First-principles data

When the wet-etch reaction in which aqueous F⁻ breaks the Si-Si bond of silicon modeled as a SiHF2-SiH3 cluster (microsolvated by 3 extra waters, 1 mol/L etchant, associative route) is calculated with ωB97M-V/SMD//B3LYP-D4 (remark: this method missed its lab check), the electronic energy of the third intermediate relative to the separated reactants (with the bond broken and a new group on the center) is -33.4 kJ/mol, the electronic energy of the fourth transition state relative to the separated reactants (2 H transfers) is -30.4 kJ/mol and the electronic energy of the product complex relative to the separated reactants is -197.6 kJ/mol.
When H3O⁺-assisted hydrolysis of Ge(OH)F2–OGe(OH)3 (a cluster mimicking GeO2) at the Ge–O bond in water (microsolvated by 3 extra waters, 1 mol/L etchant, associative route) is calculated with ωB97M-V/SMD//B3LYP-D4 (remark: this method missed its lab check; probably too high, as the hydronium must stay beside the bond), the electronic energy of the third intermediate relative to the separated reactants (adduct) is -64.2 kJ/mol, the electronic energy of the fourth transition state relative to the separated reactants (Ge-O breaks and H transfer) is -33.7 kJ/mol and the electronic energy of the product complex relative to the separated reactants is -59.8 kJ/mol.
We ran ωB97M-V/SMD//B3LYP-D4 on the aqueous cleavage of the Al-O bond of Al(OH)2(H2O)-OSi(OH)3 (a cluster model of a silicate of Al) by HF2⁻ with NH4⁺ (extra explicit H2O: 3, etchant: 1 mol/L, preassociated, pathway: metal binds incoming ligand first) (remark: this method missed its lab check; includes the metal's uptake of water; the metal may hold too few waters; forms with a further bridge, which can be much lower, were left out) and found that its electronic energy of the third intermediate relative to the separated reactants (with the bond whole and a new group other than water on the metal) is -133.1 kJ/mol, its electronic energy of the fourth transition state relative to the separated reactants (Al-O breaks) is -128.6 kJ/mol and its electronic energy of the product complex relative to the separated reactants is -135.3 kJ/mol.
When the aqueous cleavage of the Ti-O bond of Ti(OH)3-OTi(OH)3 (a cluster model of TiO2) by two HF (3 further explicit waters, etchant at 1 mol/L, its parts already together, a path on which the metal first binds the new group) is calculated with ωB97M-V/SMD//B3LYP-D4 (remark: this method missed its lab check; includes the metal's uptake of water; the metal may hold too few waters; forms with a further bridge, which can be much lower, were left out), the electronic energy of the third intermediate relative to the separated reactants (with the bond whole and a new group other than water on the metal) is -155.0 kJ/mol, the electronic energy of the fourth transition state relative to the separated reactants (H transfer) is -113.0 kJ/mol, the electronic energy of the fourth intermediate relative to the separated reactants (with the bond whole and a new group other than water on the metal) is -134.3 kJ/mol, the electronic energy of the fifth transition state relative to the separated reactants (Ti-O breaks) is -128.1 kJ/mol and the electronic energy of the product complex relative to the separated reactants is -133.3 kJ/mol.
We ran ωB97M-V/SMD//B3LYP-D4 on the aqueous cleavage of the Si-N bond of Si(NH2)3-NHSiF3 (a cluster model of silicon nitride) by HF with H3O⁺ (3 further explicit waters, etchant at 1 mol/L, its parts already together, associative path) (remark: this method missed its lab check) and found that its electronic energy of the third intermediate relative to the separated reactants (adduct) is -172.9 kJ/mol, its electronic energy of the fourth transition state relative to the separated reactants (Si-F forms) is -143.8 kJ/mol, its electronic energy of the fourth intermediate relative to the separated reactants (adduct) is -265.4 kJ/mol, its electronic energy of the fifth transition state relative to the separated reactants (2 H transfers) is -162.7 kJ/mol, its electronic energy of the fifth intermediate relative to the separated reactants (adduct) is -186.8 kJ/mol and its electronic energy of the sixth transition state relative to the separated reactants (Si-N breaks) is -180.0 kJ/mol.
When Si-O hydrolysis of Si(OH)3-OGa(OH)2(H2O) (Ga silicate cluster) aided by H3PO4(aq) (microsolvated by 3 extra waters, 1 mol/L etchant, associative route) is calculated with ωB97M-V/SMD//B3LYP-D4 (remark: this method missed its lab check; includes the metal's uptake of water; the metal may hold too few waters; forms with a further bridge, which can be much lower, were left out), the electronic energy of the third intermediate relative to the separated reactants (adduct) is -40.6 kJ/mol, the electronic energy of the fourth transition state relative to the separated reactants (Si-O breaks) is -28.7 kJ/mol and the electronic energy of the product complex relative to the separated reactants is -75.6 kJ/mol.